Simulation summary

La₂NiRu₂ (Immm, no. 71), 99Ru Mössbauer spectroscopy by r²SCAN -> isomer shift against Ru metal (Ru) 0.24 mm/s, quadrupole coupling (Ru) -0.61 mm/s, field gradient Vzz (Ru) -7.93 ×10²¹ V/m², field gradient's asymmetry (Ru) 0.77
FeRh4ZnGa2 (P4/mmm) by r²SCAN -> unscreened plasma energy of free electrons 4.37 eV, least unscreened plasma energy over polarisations 4.08 eV, lowest plasmon 14.50 eV, sunlight absorbed by an opaque piece 45 %, daylight through a 10 nm film 18 %, width of hyperbolic range 0.00 eV
CaGa₂Sb₂ (P6₃/mmc, no. 194) by r2SCAN+rVV10 -> field gradient Vzz (Ca) 0.50 ×10²¹ V/m², field gradient's asymmetry (Ca) 0.00, quadrupole coupling size (Ca) 0.491 MHz, highest NQR line (Ca) 0.105 MHz, field gradient Vzz (Ga) -5.27 ×10²¹ V/m², field gradient's asymmetry (Ga) 0.00
AlPd₃Zn₃ (R-3m, no. 166) by r²SCAN -> field gradient Vzz (Pd) 6.80 ×10²¹ V/m², field gradient's asymmetry (Pd) 0.26, quadrupole coupling size (Pd) 109 MHz, highest NQR line (Pd) 32.1 MHz, field gradient Vzz (Zn) 6.86 ×10²¹ V/m², field gradient's asymmetry (Zn) 0.03